Calculated properties

1. Ru(acac)2(CO)$_2$* → Ru(acac)2(CO)* + CO* on Al-modified Ru(10$\bar{1}$5) (Al coverage 5.9 nm⁻²), 1.69 nm² cell, acac: acetylacetonate: harmonic transition-state theory on optB88-vdW//rev-vdW-DF2 (remark: the same calculation in rev-vdW-DF2 missed its lab check on clean surfaces' barriers; may be too fast, as any rise to the separated fragments isn't counted) base-10 logarithm of the forward reaction rate constant in s⁻¹ at 200 °C 2.1, base-10 logarithm of the forward reaction rate constant in s⁻¹ at 300 °C 4.0, base-10 logarithm of the forward reaction rate constant in s⁻¹ at 400 °C 5.3, log10 of the reactive sticking probability at 300 °C 0.0
2. surface reaction N$_2$O_ads → N$_2$_ads + O_ads on Mo(110) with 8.9 × 10¹⁴ cm⁻² of preadsorbed Cl, slab area 1.12 × 10⁻¹⁴ cm² per cell: harmonic transition-state theory on optB88-vdW//rev-vdW-DF2 (remark: the same calculation in rev-vdW-DF2 missed its lab check on clean surfaces' barriers; the layer rearranges into a higher form than its reference, and a lower one may exist; an adsorbed state may be short-lived; the barrier may be far too high, as the path may not begin at the reactant's lowest pose) base-10 logarithm of the forward reaction rate constant in s⁻¹ at 200 °C 8.6, base-10 logarithm of the forward reaction rate constant in s⁻¹ at 300 °C 9.4, base-10 logarithm of the forward reaction rate constant in s⁻¹ at 400 °C 9.9
3. CNH$_2$* dissociation into NH$_2$* and C* on the Co/Si-terminated CoSi$_2$(110) surface: harmonic transition-state theory on r²SCAN+rVV10//rev-vdW-DF2 (remark: the same calculation in rev-vdW-DF2 missed its lab check on barriers) base-10 logarithm of the forward reaction rate constant in s⁻¹ at 200 °C -1.5, base-10 logarithm of the forward reaction rate constant in s⁻¹ at 300 °C 0.9, base-10 logarithm of the forward reaction rate constant in s⁻¹ at 400 °C 2.7, log10 of the reverse rate coefficient in s⁻¹ per surface site at 300 °C, for unit coverages of the reacting species -3.9
4. reaction Rh(EtCp)(chd)* → Rh(cyclo[CH2CHCHCHCHCH])(EtCp)* + H* on Rh(100), chd: 1,3-cyclohexadiene: harmonic transition-state theory on RPBE//rev-vdW-DF2 (remark: a lower path, on which other bonds change too, may exist; the reactant is unbound in this method, so this means little) base-10 logarithm of the forward reaction rate constant in s⁻¹ at 200 °C 4.7, base-10 logarithm of the forward reaction rate constant in s⁻¹ at 300 °C 6.0, base-10 logarithm of the forward reaction rate constant in s⁻¹ at 400 °C 7.0
5. reaction Ir(C2H4)2(Cp)* + H* → Ir(C2H4)2* + CpH* on Ir(100): harmonic transition-state theory on optB88-vdW//rev-vdW-DF2 (remark: the same calculation in rev-vdW-DF2 missed its lab check on barriers; only an estimate, as no saddle converged) lg(k$_f$/s⁻¹) at 200 °C, site-normalised, unit coverages 7.6, lg(k$_f$/s⁻¹) at 300 °C, site-normalised, unit coverages 8.4, lg(k$_f$/s⁻¹) at 400 °C, site-normalised, unit coverages 8.9
6. Al(CH$_3$)$_2$ClF* → Al(CH$_3$)$_2$F* + Cl* on the Al-terminated D0₂₃ ZrAl$_3$(110) surface: harmonic transition-state theory on optB88-vdW//rev-vdW-DF2 (remark: the same calculation in rev-vdW-DF2 missed its lab check on barriers; the barrier may be too low, as DFT didn't follow the whole path) base-10 logarithm of the forward reaction rate constant in s⁻¹ at 200 °C 6.6, base-10 logarithm of the forward reaction rate constant in s⁻¹ at 300 °C 7.6, base-10 logarithm of the forward reaction rate constant in s⁻¹ at 400 °C 8.3, log10 of the reverse rate coefficient in s⁻¹ per surface site at 300 °C, for unit coverages of the reacting species 8.5
7. dissociation of Al(N(CH$_3$)$_2$)3* into Al(N(CH$_3$)$_2$)2* and N(CH$_3$)$_2$* on Al-terminated NiAl(100): harmonic transition-state theory on RPBE//rev-vdW-DF2 base-10 logarithm of the forward reaction rate constant in s⁻¹ at 200 °C 7.8, base-10 logarithm of the forward reaction rate constant in s⁻¹ at 300 °C 8.8, base-10 logarithm of the forward reaction rate constant in s⁻¹ at 400 °C 9.5, log10 of the reverse rate coefficient in s⁻¹ per surface site at 300 °C, for unit coverages of the reacting species 7.2, log10 of the reactive sticking probability at 300 °C 0.0
8. reaction Al(dmap)* → Al* + dmap* on Al-terminated Ni2Al3(10-11), dmap: 1-dimethylamino-2-propoxide: harmonic transition-state theory on rev-vdW-DF2 (remark: this method missed its lab check on barriers; DFT didn't follow the whole path) base-10 logarithm of the forward reaction rate constant in s⁻¹ at 200 °C 5.5, base-10 logarithm of the forward reaction rate constant in s⁻¹ at 300 °C 6.8, base-10 logarithm of the forward reaction rate constant in s⁻¹ at 400 °C 7.7, log10 of the reverse rate coefficient in s⁻¹ per surface site at 300 °C, for unit coverages of the reacting species 3.8
9. PF$_2$(ads) → PF(ads) + F(ads) on RuAl(110) with mixed Al/Ru termination: harmonic transition-state theory on rev-vdW-DF2 (remark: this method missed its lab check on barriers) base-10 logarithm of the forward reaction rate constant in s⁻¹ at 200 °C 10.1, base-10 logarithm of the forward reaction rate constant in s⁻¹ at 300 °C 10.6, base-10 logarithm of the forward reaction rate constant in s⁻¹ at 400 °C 10.9, log10 of the reverse rate coefficient in s⁻¹ per surface site at 300 °C, for unit coverages of the reacting species 8.2
10. adsorbed CH$_2$C(CH$_2$)NH$_2$ → adsorbed CH$_2$C(CH$_2$)NH + adsorbed H on η2-CuAl(001) with Al/Cu termination, lattice axes labelled so that b < c < a: harmonic transition-state theory on rev-vdW-DF2 (remark: this method missed its lab check on barriers) base-10 logarithm of the forward reaction rate constant in s⁻¹ at 200 °C 2.9, base-10 logarithm of the forward reaction rate constant in s⁻¹ at 300 °C 4.6, base-10 logarithm of the forward reaction rate constant in s⁻¹ at 400 °C 5.8, log10 of the reverse rate coefficient in s⁻¹ per surface site at 300 °C, for unit coverages of the reacting species 0.6
11. reaction Al(iPr-amd)(C2H5)2* → Al(C2H5)2* + iPr-amd* on Al/Cu-terminated θ-CuAl2(101), iPr-amd: N,N'-diisopropylacetamidinate: harmonic transition-state theory on r²SCAN+rVV10//rev-vdW-DF2 (remark: the same calculation in rev-vdW-DF2 missed its lab check on barriers) base-10 logarithm of the forward reaction rate constant in s⁻¹ at 200 °C 12.4, base-10 logarithm of the forward reaction rate constant in s⁻¹ at 300 °C 12.6, base-10 logarithm of the forward reaction rate constant in s⁻¹ at 400 °C 12.7, log10 of the reverse rate coefficient in s⁻¹ per surface site at 300 °C, for unit coverages of the reacting species 8.6, log10 of the reactive sticking probability at 300 °C 0.0
12. Ta(CH$_3$O)$_5$* decomposition to Ta(CH$_3$O)$_4$* and CH$_3$O* over the N-terminated (10$\bar{1}$1) facet of epsilon-TaN: harmonic transition-state theory on optB88-vdW//rev-vdW-DF2 (remark: the same calculation in rev-vdW-DF2 missed its lab check on barriers) base-10 logarithm of the forward reaction rate constant in s⁻¹ at 200 °C 8.4, base-10 logarithm of the forward reaction rate constant in s⁻¹ at 300 °C 9.1, base-10 logarithm of the forward reaction rate constant in s⁻¹ at 400 °C 9.7, log10 of the reverse rate coefficient in s⁻¹ per surface site at 300 °C, for unit coverages of the reacting species -2.3, log10 of the reactive sticking probability at 300 °C 0.0
13. the reaction WCp2* + H* → W(Cp)* + CpH* on W(110): harmonic transition-state theory on r²SCAN+rVV10//rev-vdW-DF2 (remark: the same calculation in rev-vdW-DF2 missed its lab check on barriers; an adsorbate's ring lies on the surface, and has nearly left its metal; the saddle is only one stage's, and another may be higher; DFT didn't follow the whole path) lg(k$_f$/s⁻¹) at 200 °C, site-normalised, unit coverages -12.2, lg(k$_f$/s⁻¹) at 300 °C, site-normalised, unit coverages -7.9, lg(k$_f$/s⁻¹) at 400 °C, site-normalised, unit coverages -4.8
14. elementary step Hf(HBr)(NH)Br$_3$* → Hf(NH)Br$_3$* + HBr* on HfN(100) with mixed Hf/N termination: harmonic transition-state theory on RPBE//rev-vdW-DF2 (remark: freeing the products takes more than this barrier; only an estimate, as no saddle converged; a reactant or product has no intact minimum) base-10 logarithm of the forward reaction rate constant in s⁻¹ at 200 °C 11.7, base-10 logarithm of the forward reaction rate constant in s⁻¹ at 300 °C 11.8, base-10 logarithm of the forward reaction rate constant in s⁻¹ at 400 °C 11.9
15. reaction Ni(CH2CHCH2)(Cp)* → Ni(CH2CHCH2)* + (Cp)* on Ni/Si-terminated NiSi(111) precovered with 4.3 I per nm², slab area 1.16 × 10⁻¹⁴ cm² per cell: harmonic transition-state theory on rev-vdW-DF2 (remark: this method missed its lab check on clean surfaces' barriers; the layer rearranges into a higher form than its reference, and a lower one may exist; DFT didn't follow the whole path; may be too fast, as any rise to the separated fragments isn't counted) base-10 logarithm of the forward reaction rate constant in s⁻¹ at 200 °C 6.2, base-10 logarithm of the forward reaction rate constant in s⁻¹ at 300 °C 7.4, base-10 logarithm of the forward reaction rate constant in s⁻¹ at 400 °C 8.3
16. CO* → C* + O* at the Al/Co-terminated CoAl(110) surface covered beforehand by 6.6 CO per square nanometre, slab area 0.91 × 10⁻¹⁴ cm² per cell: harmonic transition-state theory on optB88-vdW//rev-vdW-DF2 (remark: the same calculation in rev-vdW-DF2 missed its lab check on clean surfaces' barriers; the layer rearranges into a higher form than its reference, and a lower one may exist) base-10 logarithm of the forward reaction rate constant in s⁻¹ at 200 °C -6.3, base-10 logarithm of the forward reaction rate constant in s⁻¹ at 300 °C -3.1, base-10 logarithm of the forward reaction rate constant in s⁻¹ at 400 °C -0.9, log10 of the reverse rate coefficient in s⁻¹ per surface site at 300 °C, for unit coverages of the reacting species -3.5
17. reaction cyclo[CH(CH$_3$)CH$_2$CH$_2$CH$_2$CH$_2$]* → cyclo[C(CH$_3$)CH$_2$CH$_2$CH$_2$CH$_2$]* + H* on Si-terminated HfSi(210) (axes b < c < a): harmonic transition-state theory on r²SCAN+rVV10//rev-vdW-DF2 (remark: the same calculation in rev-vdW-DF2 missed its lab check on barriers) base-10 logarithm of the forward reaction rate constant in s⁻¹ at 200 °C 2.2, base-10 logarithm of the forward reaction rate constant in s⁻¹ at 300 °C 3.9, base-10 logarithm of the forward reaction rate constant in s⁻¹ at 400 °C 5.1, log10 of the reverse rate coefficient in s⁻¹ per surface site at 300 °C, for unit coverages of the reacting species 8.7, log10 of the reactive sticking probability at 300 °C -7.1
18. decomposition of surface-bound N$_2$H$_4$ to surface-bound NH$_2$NH and hydrogen adatom on Pt(111): harmonic transition-state theory on optB88-vdW//rev-vdW-DF2 (remark: the same calculation in rev-vdW-DF2 missed its lab check on barriers) base-10 logarithm of the forward reaction rate constant in s⁻¹ at 200 °C 4.3, base-10 logarithm of the forward reaction rate constant in s⁻¹ at 300 °C 5.6, base-10 logarithm of the forward reaction rate constant in s⁻¹ at 400 °C 6.5, log10 of the reverse rate coefficient in s⁻¹ per surface site at 300 °C, for unit coverages of the reacting species 6.7, log10 of the reactive sticking probability at 300 °C 0.0